Computed values

r2SCAN meta-GGA run on monoclinic HfO2 [P21/c], Ir on Hf's site, net spin 1 μB at charge -4 and 0 μB at charge -5, in a metastable form at charge -5 (remark: one charge is never the lowest (negative U); an unsure charge correction; the host also self-traps holes; from an extrapolated curve; such barriers missed their lab check, and real ones can be far lower) finished: classical capture barrier from the configuration-coordinate curves (hole capture at charge -5) = 2.44 eV